DFT results

AgB4Ni7 (space group Amm2, No. 38), far configuration; LDA; mean density of states in a window of roughly ±0.4 eV centred on EF 0.573 states/eV per atom
LaPdGa (space group P-6m2), Pt substituting for Pd, 8.33% Pt; r2SCAN+SOC; mean density of states in a window of roughly ±0.4 eV centred on EF 0.703 states/eV per atom
Hf2Pd (space group Fd-3m, No. 227); TM; mean density of states in a window of roughly ±0.4 eV centred on EF 1.016 states/eV per atom
6R-TaS2 (space group R3m), N substituting for S (site 1 of 4), 1 in 16; r2SCAN+rVV10 (remark: doubtful: the cells may differ in a second way, such as a distortion that only some of them made, so their differences needn't come from the stated change); mean density of states in a window of roughly ±0.4 eV centred on EF 0.446 states/eV per atom
Mn5Si3-type Si3Y5, point defect Ca_Y (15-fold site), dopant: Ca, 5%; LDA; mean density of states in a window of roughly ±0.4 eV centred on EF 0.674 states/eV per atom
BaIr4La8 (space group P-1, No. 2), point defect La_i^{0}, cell size N_atoms = 26; HISS; mean density of states in a window of roughly ±0.4 eV centred on EF 0.770 states/eV per atom
Mg4NiRh (space group I422, No. 97), point defect O_i^{0}, cell size N_atoms = 24; LDA; mean density of states in a window of roughly ±0.4 eV centred on EF 0.426 states/eV per atom
Hf2Se3Te (space group C2/m), neutral Se vacancy (site 1 of 3), 24-atom cell; r2SCAN+D3(BJ); mean density of states in a window of roughly ±0.4 eV centred on EF 0.319 states/eV per atom
Bi7Hf4Sb (space group I-42m, No. 121); r2SCAN+SOC (remark: doubtful); mean density of states in a window of roughly ±0.4 eV centred on EF 0.353 states/eV per atom
AuBaSiZn2 (space group I4mm, No. 107), point defect Al_Zn, substituted fraction x = 1/10; optB88-vdW; mean density of states in a window of roughly ±0.4 eV centred on EF 0.376 states/eV per atom
Co3Ti4W (space group P4/mmm, No. 123), point defect Zr_Ti (next to 4 Co, 6 Ti and 4 W), substituted fraction x = 1/16; HSE06; mean density of states in a window of roughly ±0.4 eV centred on EF 0.647 states/eV per atom
cubic strontium ferrate(IV); HSE06; mean density of states in a window of roughly ±0.4 eV centred on EF 0.091 states/eV per atom; spin polarization ratio near the Fermi energy 98.63 %; maximum atom-resolved spin moment 3.636 μ_B [measured: ordered moment 2.7 μB (cubic perovskite, for Fe, spiral order, near-stoichiometric oxygen)]
Ba4GeP (space group P4/mmm, No. 123), point defect Cl_P, substituted fraction x = 1/4; LDA; mean density of states in a window of roughly ±0.4 eV centred on EF 1.013 states/eV per atom
Se5Sn5Te (space group P-1, No. 2), point defect Vac_Sn^{0} (site 1 of 3), cell size N_atoms = 33; HSEsol; mean density of states in a window of roughly ±0.4 eV centred on EF 0.365 states/eV per atom
Pd12Sn3Ti (space group P4/mmm, No. 123); r2SCAN+D3(BJ)-ATM; mean density of states in a window of roughly ±0.4 eV centred on EF 0.285 states/eV per atom
AgInMg14 (space group P4/mmm, No. 123), point defect Vac_Mg^{0} (site 4 of 5), cell size N_atoms = 32; r2SCAN+SOC; mean density of states in a window of roughly ±0.4 eV centred on EF 0.422 states/eV per atom
AlGaIn4Sb6 (space group C2, No. 5); LDA; mean density of states in a window of roughly ±0.4 eV centred on EF 0.405 states/eV per atom
AuGeP2 (space group I-42d), neutral P vacancy, 32-atom cell; MS0; mean density of states in a window of roughly ±0.4 eV centred on EF 0.405 states/eV per atom
Ga3Mg3PdPt2 (space group P31m, No. 157), point defect Vac_Ga^{0}, cell size N_atoms = 27; rVV10; mean density of states in a window of roughly ±0.4 eV centred on EF 0.343 states/eV per atom
Ag2BaGe2 (space group I4/mmm, No. 139); AM05; mean density of states in a window of roughly ±0.4 eV centred on EF 0.371 states/eV per atom
AlHfPt (space group P31m, No. 157), point defect Vac_Al^{0}, cell size N_atoms = 27; HSE06; mean density of states in a window of roughly ±0.4 eV centred on EF 0.341 states/eV per atom
Fe6GaIr (space group R-3m, No. 166), point defect Hg_Ga, substituted fraction x = 1/4; r²SCAN; mean density of states in a window of roughly ±0.4 eV centred on EF 0.495 states/eV per atom; spin polarization ratio near the Fermi energy -26.38 %; M_tot per cell 67.98 μ_B; maximum atom-resolved spin moment 2.921 μ_B
Hf2IrNZr (space group Cmcm, No. 63), point defect Ru_Ir, substituted fraction x = 1/6; r²SCAN; mean density of states in a window of roughly ±0.4 eV centred on EF 0.471 states/eV per atom
ordered Hf0.25Zr0.5Ti1.25N (space group Pmm2, No. 25); OFR2; mean density of states in a window of roughly ±0.4 eV centred on EF 0.516 states/eV per atom
ordered PtS0.6Se1.2Te0.2 (space group P3m1, No. 156), point defect Se_S^{0} (site 3 of 3), cell size N_atoms = 45; r2SCAN+D3(BJ); mean density of states in a window of roughly ±0.4 eV centred on EF 0.243 states/eV per atom
Ti2NbMo3 (space group C2), Cr substituting for Mo (next to 6 Mo, 4 Nb and 4 Ti), 1 in 12; BEEF-vdW; mean density of states in a window of roughly ±0.4 eV centred on EF 0.980 states/eV per atom
Ba2CuIr (space group R3m, No. 160), point defect Vac_Cu^{0}, cell size N_atoms = 28; GGA-PBEsol; mean density of states in a window of roughly ±0.4 eV centred on EF 0.673 states/eV per atom
Al7Cu (space group P1, No. 1), point defect Vac_Al^{0} (next to 8 Al and 4 Cu), cell size N_atoms = 32; HSE06; mean density of states in a window of roughly ±0.4 eV centred on EF 0.298 states/eV per atom
A15 Cr3Ir, point defect Pb_Ir, substituted fraction x = 1/8; r2SCAN+rVV10+SOC; mean density of states in a window of roughly ±0.4 eV centred on EF 1.190 states/eV per atom
GaGe3Ni4Y2 (space group P-4m2, No. 115); N12; mean density of states in a window of roughly ±0.4 eV centred on EF 0.604 states/eV per atom
AlBaSrZn (space group R3m, No. 160), point defect K_Sr, substituted fraction x = 1/7; GGA-PBEsol; mean density of states in a window of roughly ±0.4 eV centred on EF 0.989 states/eV per atom
La6SbSn (space group P4/mmm, No. 123), point defect Vac_Sn^{0}, cell size N_atoms = 32; r2SCAN+SOC; mean density of states in a window of roughly ±0.4 eV centred on EF 1.196 states/eV per atom